Formula; Space group; System; Functional; Remark; Specific surface energy [J/m^2]
hexagonal TiTaAlC(11-20) surface; #186; 7.7-Å-thick slab; DFT (r2SCAN); -; 2.86
monoclinic VMoNi4(100) surface; #12; 4.2-Å-thick slab; DFT (PBE); -; 2.17
Nb2CP MAX phase(11-20) surface; -; 8.2-Å-thick slab; DFT (r2SCAN); -; 2.58
hexagonal PdNi(11-20) surface; #187; 6.8-Å-thick slab; DFT (PBE); -; 1.58
tetragonal BaSrCa8(110) surface; #83; 6.2-Å-thick slab; PET-OMAD-S (machine-learned potential); -; 0.49
rhombohedral CoAg(11-20) surface; #166; 6.7-Å-thick slab; EAM (force field); -; 1.33
wurtzite AlAs; P63mc; (11-20) surface, 10.0 Å film; DFT (r2SCAN); doubtful: it includes the strain energy of another functional's geometry; 0.79
thortveitite-type In2Ge2O7; C2/m; (110) surface, 15.7 Å film; DFT (PBEsol); -; 0.96